Calculated properties

ScPb3Se4 (Pm-3m); revPBE (remark: doubtful: it includes the strain energy of another functional's geometry); alloy formation enthalpy from the Fm-3m parent compounds ScSe and PbSe 142.5 meV per atom
Sc3PbSe4 (Pm-3m); LAK (remark: doubtful: it includes the strain energy of another functional's geometry); alloy formation enthalpy from the Fm-3m parent compounds ScSe and PbSe 181.9 meV per atom